formula, system, functional, remark, result
graphite(0001), "one impact of a neutral 5 eV Ar atom, incident at 45° from the normal, on a line that passes 1.42 Å from C at the top and 0.43 Å from C at the top, slab at 0 K, depths below the host's highest atom, negative above it", r2SCAN molecular dynamics, "one trajectory, not a mean", distance from the impinging particle to its closest neighbor after 1.3 fs of simulation time 3.50 Å; distance from the impinging particle to its closest neighbor after 15.6 fs of simulation time 2.92 Å; distance from the impinging particle to its closest neighbor after 28.6 fs of simulation time 2.47 Å; distance from the impinging particle to its closest neighbor after 44.2 fs of simulation time 2.35 Å; distance from the impinging particle to its closest neighbor after 62.4 fs of simulation time 2.55 Å; distance from the impinging particle to its closest neighbor after 80.6 fs of simulation time 2.84 Å
clean (100) surface of tungsten, "one impact of a neutral 8 eV He atom, target at 0 K, bombarded at normal incidence, line of incidence 1.86 and 1.99 Å from two W atoms in the top surface plane, depth zero at the highest host atom, negative on the vacuum side", r2SCAN molecular dynamics, "one trajectory, not a mean", distance from the impinging particle to its closest neighbor after 22.8 fs of simulation time 1.46 Å; distance from the impinging particle to its closest neighbor after 26.6 fs of simulation time 1.66 Å; distance from the impinging particle to its closest neighbor after 40.8 fs of simulation time 1.78 Å; distance from the impinging particle to its closest neighbor after 49.3 fs of simulation time 2.33 Å; distance from the impinging particle to its closest neighbor after 53 fs of simulation time 2.69 Å; distance from the impinging particle to its closest neighbor after 60.2 fs of simulation time 3.67 Å
bare Pt(111), "one impact of a neutral 4 eV Xe atom, incident at 45° from the normal, on a line that passes 1.84 Å from Pt at the top and 1.91 Å from Pt at the top, slab at 0 K, depths below the host's highest atom, negative above it", r2SCAN molecular dynamics, "one trajectory, not a mean", distance from the impinging particle to its closest neighbor after 1.3 fs of simulation time 4.47 Å; distance from the impinging particle to its closest neighbor after 27.2 fs of simulation time 4.03 Å; distance from the impinging particle to its closest neighbor after 53.7 fs of simulation time 3.64 Å; distance from the impinging particle to its closest neighbor after 80.2 fs of simulation time 3.18 Å; distance from the impinging particle to its closest neighbor after 107.4 fs of simulation time 2.69 Å; distance from the impinging particle to its closest neighbor after 136.7 fs of simulation time 2.38 Å
rearranged form of amorphous SiO2 with F, "one impact of a neutral 35 eV Ar atom, perpendicular impact on a slab at 0 K, lateral offsets of 0.56 Å from F lying 1.4 Å below the uppermost host atom and 0.92 Å from Si lying 2.3 Å below it, depth negative above that atom", r2SCAN molecular dynamics, "one trajectory, not a mean; a learned potential made the glass", distance from the impinging particle to its closest neighbor after 1 fs of simulation time 3.25 Å; distance from the impinging particle to its closest neighbor after 6 fs of simulation time 2.61 Å; distance from the impinging particle to its closest neighbor after 11 fs of simulation time 2.00 Å; distance from the impinging particle to its closest neighbor after 16.5 fs of simulation time 1.54 Å; distance from the impinging particle to its closest neighbor after 17.8 fs of simulation time 1.52 Å; distance from the impinging particle to its closest neighbor after 24.5 fs of simulation time 1.86 Å
bare monoclinic HfO2(-111) slab, "one impact of a neutral 35 eV Ar atom, incident along the normal, aimed at a point 0.1 Å from the middle of the widest gap between the top atoms, on a line that passes 0.30 Å from O 2.0 Å below the top and 1.78 Å from Hf 1.5 Å below the top, slab at 0 K, depths below the host's highest atom, negative above it", r2SCAN molecular dynamics, "one trajectory, not a mean", distance from the impinging particle to its closest neighbor after 1 fs of simulation time 3.46 Å; distance from the impinging particle to its closest neighbor after 6 fs of simulation time 3.01 Å; distance from the impinging particle to its closest neighbor after 11 fs of simulation time 2.65 Å; distance from the impinging particle to its closest neighbor after 16.1 fs of simulation time 2.42 Å; distance from the impinging particle to its closest neighbor after 21.3 fs of simulation time 1.99 Å; distance from the impinging particle to its closest neighbor after 27.4 fs of simulation time 1.57 Å
"Si(100)-(2×1), with one H on each dimer atom", "one impact of a neutral 25 eV He atom, incident along the normal, on a line that passes 1.92 Å from Si 1.2 Å below the top and 0.14 Å from Si 2.5 Å below the top, slab at 0 K, depths below the host's highest atom, negative above it", r2SCAN molecular dynamics, "the pseudopotentials make the closest collision's repulsion too low; one trajectory, not a mean", distance from the impinging particle to its closest neighbor after 0.4 fs of simulation time 2.86 Å; distance from the impinging particle to its closest neighbor after 2.2 fs of simulation time 2.73 Å; distance from the impinging particle to its closest neighbor after 4.1 fs of simulation time 2.74 Å; distance from the impinging particle to its closest neighbor after 6 fs of simulation time 2.50 Å; distance from the impinging particle to its closest neighbor after 7.9 fs of simulation time 2.15 Å; distance from the impinging particle to its closest neighbor after 9.9 fs of simulation time 1.53 Å
bare Cu(111), "one impact of a neutral 15 eV Ar atom, incident along the normal, aimed at a point 0.1 Å from the highest Cu atom, on a line that passes 0.10 Å from Cu at the top and 1.36 Å from Cu 2.1 Å below the top, slab at 0 K, depths below the host's highest atom, negative above it", r2SCAN molecular dynamics, "one trajectory, not a mean", distance from the impinging particle to its closest neighbor after 1.3 fs of simulation time 3.99 Å; distance from the impinging particle to its closest neighbor after 8.9 fs of simulation time 3.34 Å; distance from the impinging particle to its closest neighbor after 16.6 fs of simulation time 2.69 Å; distance from the impinging particle to its closest neighbor after 24.4 fs of simulation time 2.05 Å; distance from the impinging particle to its closest neighbor after 35.1 fs of simulation time 1.50 Å; distance from the impinging particle to its closest neighbor after 60.2 fs of simulation time 3.02 Å
NH2/NH-terminated amorphous Si3N4 after structural rearrangement, "one impact of a neutral 15 eV Ar atom, incident along the normal, aimed at a point 0.1 Å from the middle of the widest gap between the top atoms, on a line that passes 1.87 Å from H 2.1 Å below the top and 0.54 Å from N 3.1 Å below the top, slab at 0 K, depths below the host's highest atom, negative above it", r2SCAN molecular dynamics, "one trajectory, not a mean; a learned potential made the glass", distance from the impinging particle to its closest neighbor after 1.3 fs of simulation time 3.31 Å; distance from the impinging particle to its closest neighbor after 8.8 fs of simulation time 2.80 Å; distance from the impinging particle to its closest neighbor after 16.3 fs of simulation time 2.37 Å; distance from the impinging particle to its closest neighbor after 25.3 fs of simulation time 1.97 Å; distance from the impinging particle to its closest neighbor after 29.8 fs of simulation time 1.88 Å; distance from the impinging particle to its closest neighbor after 38.8 fs of simulation time 2.17 Å